Calculated properties

Formula; Space group; Case; Functional; Remark; Result
2H-Au; -; -; PBEsol; -; "density of electronic states g(E) within roughly 0.2 eV on either side of the Fermi level 0.302 states/eV per atom; Fermi velocity averaged over the Fermi surface 12.35 10⁵ m/s"
hexagonal AlHfTi₆; P6̄m2, no. 187; (0001) biaxial strain, ε = -0.5%; WC; -; density of electronic states g(E) within roughly 0.2 eV on either side of the Fermi level 0.926 states/eV per atom
tetragonal ordered ZrCuSiAs₀.₅P₀.₅; P4mm, no. 99; -; PBEsol; -; "density of electronic states g(E) within roughly 0.2 eV on either side of the Fermi level 0.175 states/eV per atom; Hill shear modulus 91.75 GPa; E_Hill 227.5 GPa; elastic stiffness c11 276.1 GPa; elastic stiffness c12 91.17 GPa; elastic stiffness c13 95.28 GPa"
orthorhombic AgInZr₂; Cmmm, no. 65; cell parameters taken from Zr₂ZnIn; HSE06; -; "density of electronic states g(E) within roughly 0.2 eV on either side of the Fermi level 0.748 states/eV per atom; Fermi velocity averaged over the Fermi surface 4.577 10⁵ m/s"
tetragonal CSi₇; P4̄m2, no. 115; -; r2SCAN; -; density of electronic states g(E) within roughly 0.2 eV on either side of the Fermi level 0.025 states/eV per atom
orthorhombic Rh₂Ta; Cmcm, no. 63; (010) biaxial strain, ε = -3.6%; HISS; -; "density of electronic states g(E) within roughly 0.2 eV on either side of the Fermi level 0.439 states/eV per atom; energy relative to the unstrained structure 56.55 meV/atom; average in-plane stress (σ_xx + σ_yy)/2 (tensile > 0) -16.76 GPa"
hexagonal MoRu₃; P6₃/mmc, no. 194; -; HSEsol+SOC; -; density of electronic states g(E) within roughly 0.2 eV on either side of the Fermi level 0.728 states/eV per atom
rhombohedral FeNb₂V₃; R3̄m, no. 166; -; HSE06; doubtful: the k-mesh, or the interpolation on it, may be too coarse; density of electronic states g(E) within roughly 0.2 eV on either side of the Fermi level 0.461 states/eV per atom
CrIn4; Im-3m; -; PBEsol; -; density of electronic states g(E) within roughly 0.2 eV on either side of the Fermi level 0.185 states/eV per atom
tetragonal FePdPt₂; P4/mmm, no. 123; under uniaxial strain of -1.5% in the [110] direction; PBEsol; -; "density of electronic states g(E) within roughly 0.2 eV on either side of the Fermi level 1.075 states/eV per atom; max. atomic spin moment m_s 3.244 Bohr magnetons; energy relative to the unstrained structure 3.115 meV/atom; σ (uniaxial, tension positive) -4.837 GPa"
Rh2In2Sn; P-3m1; -1.5% biaxial strain in the (0001) plane; HSE06; -; "density of electronic states g(E) within roughly 0.2 eV on either side of the Fermi level 0.322 states/eV per atom; energy relative to the unstrained structure 6.780 meV/atom; average in-plane stress (σ_xx + σ_yy)/2 (tensile > 0) -3.834 GPa"
Ti4RhPd; P4/mmm; -1% biaxial strain in the (001) plane; OFR2; -; "density of electronic states g(E) within roughly 0.2 eV on either side of the Fermi level 0.635 states/eV per atom; energy relative to the unstrained structure 2.016 meV/atom; average in-plane stress (σ_xx + σ_yy)/2 (tensile > 0) -1.744 GPa"
tetragonal Mo₄W₅; I4/mmm, no. 139; at 2.5 GPa; PBEsol; -; density of electronic states g(E) within roughly 0.2 eV on either side of the Fermi level 0.513 states/eV per atom
tetragonal IrNb; P4/mmm, no. 123; under uniaxial strain of -1% in the [100] direction; PBEsol; -; "density of electronic states g(E) within roughly 0.2 eV on either side of the Fermi level 0.819 states/eV per atom; Fermi velocity averaged over the Fermi surface 6.209 10⁵ m/s; energy relative to the unstrained structure 2.166 meV/atom; σ (uniaxial, tension positive) -3.974 GPa"
trigonal NiPtSi; P3m1, no. 156; -; N12; -; density of electronic states g(E) within roughly 0.2 eV on either side of the Fermi level 0.414 states/eV per atom
rhombohedral BTi₂; R3m, no. 160; -; PBEsol; -; "density of electronic states g(E) within roughly 0.2 eV on either side of the Fermi level 0.725 states/eV per atom; direction-averaged Drude plasma frequency 3.130 eV; intraband plasma frequency ω_p (E ∥ ab) 3.644 eV; intraband plasma frequency ω_p (E ∥ c) 1.681 eV; (ρλ)_avg over directions 13.86 10⁻¹⁶ Ω m²; ρλ figure of merit for basal-plane transport 10.49 10⁻¹⁶ Ω m²"
trigonal ordered SnS₀.₅Se₀.₅Te; P3m1, no. 156; -; HSE06; -; density of electronic states g(E) within roughly 0.2 eV on either side of the Fermi level 0.211 states/eV per atom
Heusler MnRh2Sn; Fm-3m; -; PBEsol+SOC; -; "density of electronic states g(E) within roughly 0.2 eV on either side of the Fermi level 0.524 states/eV per atom; max. atomic spin moment m_s 3.761 Bohr magnetons; largest magnitude of the atomic orbital moment μ_L 0.021 Bohr magnetons"
CrB-type BTa; -; (001) biaxial strain, ε = -0.8%; rSCAN; -; "density of electronic states g(E) within roughly 0.2 eV on either side of the Fermi level 0.196 states/eV per atom; Fermi velocity averaged over the Fermi surface 6.787 10⁵ m/s"
LiRhTe2; P-3m1; -; SCAN+rVV10; -; "density of electronic states g(E) within roughly 0.2 eV on either side of the Fermi level 0.252 states/eV per atom; Fermi velocity averaged over the Fermi surface 3.499 10⁵ m/s"
orthorhombic CGe₂Si; Pmm2, no. 25; (001) biaxial strain, ε = +3%; PBEsol; -; "density of electronic states g(E) within roughly 0.2 eV on either side of the Fermi level 0.215 states/eV per atom; Fermi velocity averaged over the Fermi surface 8.776 10⁵ m/s; direction-averaged Drude plasma frequency 5.442 eV; (ρλ)_avg over directions 16.04 10⁻¹⁶ Ω m²"
tetragonal Ni₂Si₃; I4/mmm, no. 139; -; LDA; -; density of electronic states g(E) within roughly 0.2 eV on either side of the Fermi level 0.401 states/eV per atom
rhombohedral H₆PdPt; R3̄, no. 148; (101̄0) biaxial strain, ε_∥ = +1.6%, ε_⊥ = 0; r2SCAN; -; "density of electronic states g(E) within roughly 0.2 eV on either side of the Fermi level 0.124 states/eV per atom; energy relative to the unstrained structure 1.196 meV/atom; average in-plane stress (σ_xx + σ_yy)/2 (tensile > 0) 1.410 GPa"
TaPd2; Immm; -; optPBE-vdW; -; "density of electronic states g(E) within roughly 0.2 eV on either side of the Fermi level 0.604 states/eV per atom; Fermi velocity averaged over the Fermi surface 5.057 10⁵ m/s; direction-averaged Drude plasma frequency 5.273 eV; (ρλ)_avg over directions 9.904 10⁻¹⁶ Ω m²"
Ba2RhCu2; R-3m; -; PBEsol; -; "density of electronic states g(E) within roughly 0.2 eV on either side of the Fermi level 0.739 states/eV per atom; elastic stiffness c11 76.28 GPa; elastic stiffness c12 53.63 GPa; elastic stiffness c13 -0.54 GPa; elastic stiffness c33 26.47 GPa; elastic stiffness c44 -4.27 GPa"
tetragonal ordered Ge₀.₅Si₀.₅MoSb; P4̄m2, no. 115; -; HSE06; -; density of electronic states g(E) within roughly 0.2 eV on either side of the Fermi level 0.552 states/eV per atom
monoclinic LaSb₂Se₂Y₃; Pm, no. 6; (100) biaxial strain, ε = -1.5%; PBEsol; -; "density of electronic states g(E) within roughly 0.2 eV on either side of the Fermi level 0.410 states/eV per atom; energy relative to the unstrained structure 3.609 meV/atom; average in-plane stress (σ_xx + σ_yy)/2 (tensile > 0) -1.454 GPa"
cubic PdPtSr₂; Fm3̄m, no. 225; cell parameters taken from Ca₂PtPd; PBEsol; -; density of electronic states g(E) within roughly 0.2 eV on either side of the Fermi level 0.162 states/eV per atom
cubic HfIr₃; Pm3̄m, no. 221; -; SCAN; -; "density of electronic states g(E) within roughly 0.2 eV on either side of the Fermi level 0.616 states/eV per atom; Fermi velocity averaged over the Fermi surface 5.360 10⁵ m/s"
ZrTi2Ru3; P4/mmm; -; PBEsol; -; "density of electronic states g(E) within roughly 0.2 eV on either side of the Fermi level 0.272 states/eV per atom; Hill shear modulus 97.17 GPa; E_Hill 253.9 GPa; elastic stiffness c11 398.6 GPa; elastic stiffness c12 115.1 GPa; elastic stiffness c13 138.1 GPa"
hexagonal Mg₃Ti₄; P6/mmm, no. 191; cell parameters taken from Ti₄Al₃; HSE06; -; density of electronic states g(E) within roughly 0.2 eV on either side of the Fermi level 0.863 states/eV per atom
orthorhombic PtSi₂V₂; Immm, no. 71; -; HSE06; -; density of electronic states g(E) within roughly 0.2 eV on either side of the Fermi level 0.314 states/eV per atom